compound, symmetry, case, theory, remark, result
AlCl3* + CuCl* -> AlCl4* + Cu* on Al/Cu-terminated θ CuAl2 (101), -, -, r2SCAN+rVV10//rev-vdW-DF2, this method puts whole depositions too far uphill, reaction energy (each species adsorbed separately) 0.57 eV
"titanium-doped ZrO2 in the polar Pca2_1 phase, Ti on 12.5% of cation sites", -, "film orientation (001), biaxial strain 0%, one Zr28Ti4O64 SQS, switching path: uniform, via tetragonal", r2SCAN+rVV10, this method missed its lab check; real films switch at far lower fields, intrinsic coercive field from the path's steepest slope (forward) 10.9 MV/cm; intrinsic coercive field from the path's steepest slope (backward) 10.0 MV/cm
W (tungsten), Im-3m, "Ar randomly substituted for W, N_defects/N_sites = 6.0/100", r2SCAN on PBEsol geometries, -, density of states at the Fermi level 0.46 states/(eV atom)
NiSi2, Fm-3m, "Co migration by the vacancy mechanism, on Ni's site, paired with a vacancy of Ni, rich limits set by the pure elements or spontaneous vacancies, ignoring other compounds", optB86b-vdW on r2SCAN geometries, the same calculation in r2SCAN missed its lab check; an upper bound; diffusion in real samples may be far faster, activation energy of diffusion with equilibrium vacancies (Ni-rich) 5.80 eV; activation energy of diffusion with equilibrium vacancies (Si-rich) 4.82 eV
amorphous InGaZnO4 with 6.9 OH per nm², -, "O atom (in C4H13N2OSn; bonded to H and Sn; donating an H bond to O) of the adsorbed product of the step O-Sn(NMe2)3* + H2O → O-Sn(NMe2)2(OH)* + HNMe2 (earlier: Sn(NMe2)4 binds at O-H and loses NMe2 as HNMe2), coverage 0.86 per nm²", PBEsol ΔSCF on r2SCAN+rVV10 geometries, "not checked against measurements; one small patch, and a learned potential made the glass; the surface is metastable, as it has a lower form; the product may have lower forms", core-level O 1s binding-energy shift (relative to O bonded to 2 H in gaseous H2O) -4.55 eV
unmodified aluminum (111), -, "ordered monolayer of the alkyne C6H10 (R-C≡CH → RCC* + ½ H2, R = butyl)", r2SCAN+rVV10 on rev-vdW-DF2 geometries, "not checked against measurements; a thicker slab binds a little more weakly; a small difference, which magnifies errors", "reaction energy per added molecule (on going from 3.63 to 4.15 per nm², negative if favourable) -0.2 eV; reaction energy per added molecule (on going from 4.15 to 4.84 per nm², negative if favourable) -0.4 eV"
Al3Sc (scandium trialuminide), Pm-3m, "L12 structure, uniaxial-strain loading normal to (110) (transverse strains zero)", DFT-r2SCAN, -, stiffness of the softest long-wavelength acoustic wave (at 18% tensile strain) 9.5 GPa; stiffness of the softest long-wavelength acoustic wave (at 21% tensile strain) 8.2 GPa
reaction CH3C(O)OOH(aq) + SiF3(Si(GeH3)3)(aq) → CH3COOH(aq) + SiF3(OSi(GeH3)3)(aq), -, "undissociated species, c = 1 mol/L, pure H2O as implicit solvent only", r2SCAN-D4/SMD//B3LYP-D4, checked against only a few measurements, Gibbs energy of reaction at 25 °C -485.6 kJ/mol
"carbon dangling bond bonded to three Si with B substituted for the carbon atom, near the interface of Al2O3 on 4H-SiC(0001)", -, "1.1 Å inside 4H-SiC from interface 2, Al2O3/4H-SiC on the (000-1) C face", HISS, one site in one model; shallow levels aren't counted, stable charge with the Fermi level at the VBM of 4H-SiC 1 e; stable charge with the Fermi level at the CBM of 4H-SiC -2 e
the reaction IrH(PF3)4* → Ir(PF3)4* + H* on Ir(111) precovered with 5.0 O per nm², -, 1.61 nm² cell, rev-vdW-DF2, this method missed its lab check on clean surfaces' barriers; the saddle is mainly another motion than the bond's breaking, activation barrier from the adsorbed reactant 0.51 eV
Mn at the Cu(111)/Ta-terminated rock-salt TaN(111) coincidence interface, -, "solute replacing the most compressed Cu atom, one per 0.72 nm², 13:9 surface-cell coincidence, 13.9° rotation, strain on TaN -2.3% and -2.3%", DFT-r2SCAN, "not checked against measurements; an idealized interface, with no sites tried inside the TaN; the partner has distorted", segregation energy from a substitutional site in bulk Cu (negative if bound) 0.33 eV
SiC (silicon carbide), P63mc, "Ta substituting for Si at the C-core basal-plane 30° Shockley partial, 4H polytype, Burgers vector 1/3⟨1-100⟩, line along ⟨11-20⟩, glide plane (0001), core structure: glide set, with its core atoms paired along the line, one defect per 12.3 Å of line", HSE06 on r2SCAN geometries, the same calculation in r2SCAN missed its lab check in Si, "binding energy to the dislocation (positive if they attract, Fermi level 0.46 eV above the valence band) 0.80 eV; binding energy to the dislocation (positive if they attract, Fermi level 2.39 eV above the valence band) 2.06 eV"
Al3Ti (titanium trialuminide), I4/mmm, "antisite mixing between the sublattices, D0₂₂, LRO parameter 0.50 on a scale from 0 (random) to 1 (ordered), ferromagnetic initial moments", DFT-PBEsol, "a cell changed shape, which a film might not allow; relaxed without spin", typical distance from Ti to the nearest Ti 2.83 Å; typical distance from Ti to the nearest Al 2.73 Å; typical distance from Al to the nearest Al 2.76 Å
"SiH3(NMe2) adsorbed on GaAs(100)-(2×2), ending in As-S pairs", -, "molecular adsorption, coverage 0.78 nm⁻²", r2SCAN+rVV10, -, deformation energy of the surface 0.05 eV; deformation energy of the adsorbate 0.03 eV; interaction energy of the deformed adsorbate and surface -0.62 eV; nonlocal dispersion term of the adsorption energy -0.35 eV
HfO2 on (001) germanium, -, Hf atom (bonded to 6 O at 1.95 to 2.40 Å and 1 F at 2.43 Å; bonded to the added F; 2.2 Å into the amorphous HfO2 from the interface) at a Ge dangling bond (backed by three Ge) with added F (charge 0; at the interface) in a stack, r2SCAN ΔSCF on HSE06 geometries, atoms' shifts narrowly missed their lab check; one small model of the interface; the frozen core made Hf's shifts 21% too large in test molecules, core-level Hf 4f binding-energy shift (relative to the same atom without the defect) 0.16 eV
wurtzite AlN, P63mc, "C on N's site next to Ge on Al's site, charge 0, Cs symmetry, atom: the defect's C, with 1 Ge and 3 Al as neighbours", DFT-r2SCAN, -, "single-atom (Einstein) wavenumber (stiffest axis, with all other atoms held) 821 cm-1; single-atom (Einstein) wavenumber (middle axis, with all other atoms held) 743 cm-1; single-atom (Einstein) wavenumber (softest axis, with all other atoms held) 714 cm-1"
"Sc,W-codoped polar orthorhombic Hf0.5Zr0.5O2 (Pca2₁) with 6.25% Sc and 3.12% W on the cation sites", -, "stress-free cell, one SQS of composition Zr15Hf14Sc2WO64, uniform +P to -P reversal, polar ↔ spacer layers", DFT (LDA), not checked against measurements, "energy of the reversed state relative to the start, with the dopants left in place 0.8 meV per formula unit; spontaneous polarization (half the charge switched along c) 56.4 μC/cm²"
Bi atom inserted into amorphous Ti47N33O20, -, "largest-void insertion with ionic relaxation, mean of the per-site values", RPBE on r2SCAN geometries, the same calculation in r2SCAN missed its lab check; a learned potential made the glass; other atoms move most in some hops; single hops understate the barrier to diffusion, barrier of the easiest single hop 2.21 eV; solution energy at the easiest hop's saddle (against bulk Bi) 4.49 eV
"(100)-oriented Si0.5Ge0.5 with a bare surface (tilted dimers, p(2×2) superstructure)", -, "F atom (bonded to Si of the surface) of reacted SiF4 (split into F3Si (on Ge) and F (on Si)), θ = 0.82 nm⁻²", HSE06 ΔSCF on r2SCAN+rVV10 geometries, "its lab check passed, but had no case like this; one random arrangement of the alloy; other products may be lower", "core-level F 1s binding energy (from the vacuum level of the adsorbate-free surface, calibrated to one measured line) 690.25 eV"
HfZrO4 (HZO), Pc, "nearest-neighbor Ta(Hf)–Al(Hf) pair, alloy with ordered site occupancies, energetically preferred defect structure taken separately for each charge", DFT-HSE06, the supercell may bias an open shell's anisotropy; not checked against measurements, "lowest principal value of the elastic dipole (positive if it expands the crystal) (charge +1, Fermi level at the valence band top) -12.5 eV; middle principal value of the elastic dipole (positive if it expands the crystal) (charge +1, Fermi level at the valence band top) -9.3 eV; highest principal value of the elastic dipole (positive if it expands the crystal) (charge +1, Fermi level at the valence band top) -2.6 eV"
amorphous oxide with a metal composition of In:Ga:Zn = 1:1:2, -, "O atom (bonded to 4 Zn at 1.92 to 2.02 Å), no defects, quench #7", LAK on r2SCAN geometries, such values missed their lab check; a learned potential made the glass, quadrupole coupling C_Q of ¹⁷O -2.02 MHz
Ta2N (ditantalum nitride), P-31m, Hf(Ta) center, PBEsol on r2SCAN geometries, not checked against measurements, solution energy (against bulk Hf and bulk Ta) -0.63 eV
monoclinic HfO2, P21/c, "Mn on Hf's site, charge -2, 5 unpaired electrons, no free-carrier scattering, 1e20 defects/cm³, averaged over directions", r2SCAN + T-matrix and Boltzmann transport, this method missed its lab check on dopants that give free carriers; the defect's scattering is probably a little low; leaves out scattering by the defect's spin or reorientation; the host's anharmonic force constants fit less well than usual, lattice thermal conductivity at 200 K 17.3 W/(m K); lattice thermal conductivity at 400 K 8.66 W/(m K); lattice thermal conductivity at 600 K 5.96 W/(m K)
monoclinic zirconia, -, "P(O) center, 4e site, 3 Zr + 1 O neighbors, mean distance 2.21 Å", DFT-HSE06, not checked against measurements, highest stable charge 7 e
"Ge(100)-(2×1), with one OH and one H on each dimer, and every OH on the same side of the row", -, "reaction O-H* + Si2Cl6 → O-Si(SiCl3)Cl2* + HCl (first ligand exchange; SiCl3 = trichlorosilyl), 1.28 nm² cell", ωB97M-V//r2SCAN+rVV10 with a CCSD(T) cluster correction, r2SCAN+rVV10 missed its lab check on barriers; a barrierless path may exist; a lower path may exist, "activation barrier (from the adsorbed state) 0.39 eV; transition-state energy (relative to the separated reactants) -0.49 eV; reverse barrier (from the adsorbed products) 0.60 eV; overall barrier (largest rise from any state to a later one, desorption included) 0.39 eV"
gallium aluminum phosphide (GaAl3P4), P-43m, "Pd(i) center, chemically ordered alloy, elemental reservoirs (Δμ_i = 0 for all species)", DFT-HSE06, a lower state may be missing; a hybrid suits this metal reservoir poorly; not checked against measurements, formation energy with Fermi level in mid gap 0.48 eV; most stable charge with Fermi level in mid gap 0.00 e; formation energy with Fermi level at valence band top (charge +1) 0.44 eV; formation energy with Fermi level at valence band top (charge 0) 0.48 eV
clean RuAl(110) surface, -, "ordered monolayer of the alcohol C12H26O (R-OH → RO* + ½ H2, R = dodecyl), surface density 5.32 molecules per nm², 2 in each cell", optB88-vdW on rev-vdW-DF2 geometries, not checked against measurements; r2SCAN+rVV10's magnetism here may be an artefact, "reaction energy per molecule (from the uncoated surface and the gas, negative if favourable) -2.36 eV"
an extra Au atom in amorphous La2O3, -, mean over cells' lowest sites, HSE06 on r2SCAN geometries, not checked against measurements; a learned potential made the glass, transition level above valence band (+1/-1) 2.76 eV
alpha-quartz SiO2, P3221, "N on O's site next to Zr on Si's site, in its lowest form at each charge", DFT-r2SCAN, depends on the cell's size; not checked against measurements, "relaxation volume (charge +2, Fermi level at the valence band top) 5.5 Å³; relaxation volume (charge +2, Fermi level at the conduction band bottom) 35.4 Å³"
non-crystalline SiOCN with 11 atom % H (represented by Si40O40N18C10H14), -, "reaction Si-N + HBr → Si-Br + H-N of one molecule with one Si-N bond, single typical bond, r = 1.74 Å, nearest neighbors 3 O + 1 N for the attacked Si and 1 H + 2 Si for the leaving N, θ = 107° and 139° to the bond at that N", PBE0-D3(BJ) on r2SCAN+rVV10 geometries, the glass is a bond-switching model; the attacked bond doesn't fully break, theoretical gap of the cell at Γ (at the transition state) 6.07 eV; theoretical gap of the cell at Γ (in the product) 5.82 eV
transition state of the gas-phase abstraction Rh(MeCp)(chd) + Cl → Rh(cyclo[CH2CHCHCHCHCH])(MeCp) + HCl, -, "doublet path; chd: 1,3-cyclohexadiene", ωB97X-D3(BJ), -, C-H distance (breaking bond) 1.31 Å; C-H Mayer bond order (breaking bond) 0.50; Cl-H distance (forming bond) 1.65 Å; Cl-H Mayer bond order (forming bond) 0.44
GaN, P63mc, "ordered alloy with B on 1 of 8 Ga sites, wurtzite structure, neutral Ga7BN8 cell of symmetry P3m1, in tension along [0001], other stresses relaxed", HSE06 on r2SCAN geometries, on a coarse k-mesh that may miss the band edges, "band gap (from the highest filled to the lowest empty level, so zero if the guest adds carriers, at r2SCAN's highest stress) 2.61 eV"